CuMgO2 (I4_1/amd) / DFT (r2SCAN) / mean spins with what they induce (Cu) 0.70 μB